Computed values

According to r²SCAN on r²SCAN+rVV10 geometries, N-doped 180° (010) domain wall (N on the O site) in the polar orthorhombic Pca2_1 phase of HfO2 (with the tetragonal pattern kept and the polar layers in register, at +1% biaxial strain across the polar axis, charge -1, defect at (0.25, 0.75, 0.25) of the non-polar parent's cell, 3-fold O site, one defect per 53 Å² of wall, wall moving with oxygen staying in its cation tetrahedron) (remark: not checked against measurements; uncorrected for its images' field, which can attract the wall) has a domain-wall step barrier through the defect, easier direction of 0.076 eV, an energy barrier for the domain wall to step through the defect in the harder direction of 0.084 eV, an overall migration barrier of the domain wall past the defect in the easier direction of 0.433 eV and a ΔE_barrier for the DW to pass the defect, overall, harder direction of 0.433 eV. According to r²SCAN on r²SCAN+rVV10 geometries, In dopant on the Al sublattice at the (21-30)-plane 180° domain wall in wurtzite AlN (an IDB* broken by a kink at every 2.5 cells, which steps forward by shifting these kinks along, carrying one defect of charge 0 on every 123 Å² of wall) (remark: not checked against measurements) has a domain-wall step barrier through the defect, easier direction of 1.389 eV, an energy barrier for the domain wall to step through the defect in the harder direction of 1.399 eV, an overall migration barrier of the domain wall past the defect in the easier direction of 1.702 eV, a ΔE_barrier for the DW to pass the defect, overall, harder direction of 1.715 eV and a ΔE‡ for motion of the undefected domain wall, same area of wall of 1.519 eV. At the HSE06 on r²SCAN+rVV10 geometries level, Ta-doped 180° (100) domain wall (Ta on the Hf site) in the polar orthorhombic Pca2_1 phase of HfO2 (reversed tetragonal distortion with in-register polar layers, q = +1, site (0, 0, 0) of the nonpolar parent cell, 51 Å² of wall per defect, wall motion via oxygen crossing the cation plane) (remark: not checked against measurements; a well on the path isn't counted; uncorrected for its images' field, which can attract the wall) shows a domain-wall step barrier through the defect, easier direction of 0.154 eV, an energy barrier for the domain wall to step through the defect in the harder direction of 0.228 eV, an overall migration barrier of the domain wall past the defect in the easier direction of 0.176 eV and a ΔE_barrier for the DW to pass the defect, overall, harder direction of 0.228 eV. At the LDA on r²SCAN+rVV10 geometries level, Ce in place of Zr at the 180° domain wall on (010) in polar orthorhombic (Pca21) ZrO2 (with the tetragonal pattern kept and the polar layers in register, charge 0, defect at (0, 0, 0) of the non-polar parent's cell, one defect per 54 Å² of wall, wall moving with oxygen staying in its cation tetrahedron) (remark: not checked against measurements; may be far too low, as this method favours a form midway through the step) shows a domain-wall step barrier through the defect, easier direction of 0.129 eV, an energy barrier for the domain wall to step through the defect in the harder direction of 0.260 eV and a ΔE‡ for motion of the undefected domain wall, same area of wall of 0.174 eV. At the PBEsol on r²SCAN+rVV10 geometries level, Cr dopant on the Ga sublattice at the (21-30)-plane 180° domain wall in wurtzite GaN (an IDB* broken by a kink at every 2.5 cells, which steps forward by shifting these kinks along, carrying one defect of charge 0 on every 87 Å² of wall) (remark: not checked against measurements) shows a domain-wall step barrier through the defect, easier direction of 0.939 eV, an energy barrier for the domain wall to step through the defect in the harder direction of 0.959 eV, an overall migration barrier of the domain wall past the defect in the easier direction of 1.384 eV, a ΔE_barrier for the DW to pass the defect, overall, harder direction of 1.388 eV and a ΔE‡ for motion of the undefected domain wall, same area of wall of 1.095 eV. According to LDA on r²SCAN+rVV10 geometries, Ti dopant on the Ga sublattice at the (21-30)-plane 180° domain wall in wurtzite GaN (an IDB* broken by a kink at every 2.5 cells, which steps forward by shifting these kinks along, carrying one defect of charge +1 on every 87 Å² of wall) (remark: not checked against measurements; uncorrected for its images' field, which can attract the wall) has a domain-wall step barrier through the defect, easier direction of 0.875 eV, an energy barrier for the domain wall to step through the defect in the harder direction of 0.878 eV, an overall migration barrier of the domain wall past the defect in the easier direction of 1.355 eV and a ΔE_barrier for the DW to pass the defect, overall, harder direction of 1.355 eV. According to r²SCAN+rVV10, Gd-doped 180° (100) domain wall (Gd on the Zr site) in the polar orthorhombic Pca2_1 phase of ZrO2 (defect of charge -1 at (0, 0, 0) in paraelectric parent coordinates, one per 51 Å² of wall, tetragonal pattern unreversed, polar layers unshifted, oxygen staying within its cation tetrahedron as the wall advances) (remark: not checked against measurements; the fixed cell favours places midway through a step; depends on the cell's width; uncorrected for its images' field, which can attract the wall) has a domain-wall step barrier through the defect, easier direction of 0.007 eV, an energy barrier for the domain wall to step through the defect in the harder direction of 0.007 eV, an overall migration barrier of the domain wall past the defect in the easier direction of 0.252 eV and a ΔE_barrier for the DW to pass the defect, overall, harder direction of 0.257 eV. At the r²SCAN on r²SCAN+rVV10 geometries level, Al in place of Zr paired with a vacancy of O at the 180° domain wall on (010) in polar orthorhombic (Pca21) ZrO2 (with the tetragonal pattern reversed and the polar layers in register, which is locally Pbca, charge +1, defect at (0, 0, 0) and (-0.25, -0.25, -0.25) of the non-polar parent's cell, 3-fold O site, one defect per 54 Å² of wall, wall moving with oxygen crossing the cation plane) (remark: not checked against measurements; the defect partly reverses its neighbours; the defect changes its form as the wall passes; a layer can be half reversed, so the wall's places are only nominal; a lower form, in which an atom hops or much of the host moves, isn't counted; uncorrected for its images' field, which can attract the wall) shows a domain-wall step barrier through the defect, easier direction of 0.453 eV, an energy barrier for the domain wall to step through the defect in the harder direction of 0.591 eV, an overall migration barrier of the domain wall past the defect in the easier direction of 1.061 eV and a ΔE_barrier for the DW to pass the defect, overall, harder direction of 1.437 eV. At the HSE06 on r²SCAN+rVV10 geometries level, Ba dopant on the Al sublattice at the (11-20)-plane 180° domain wall in wurtzite AlN (armchair inversion domain wall, charge state q = -1, areal defect density 1/(107 Å²), flat-wall motion) (remark: not checked against measurements; uncorrected for its images' field, which can attract the wall) shows a domain-wall step barrier through the defect, easier direction of 2.090 eV, an energy barrier for the domain wall to step through the defect in the harder direction of 2.090 eV, an overall migration barrier of the domain wall past the defect in the easier direction of 2.487 eV and a ΔE_barrier for the DW to pass the defect, overall, harder direction of 2.487 eV.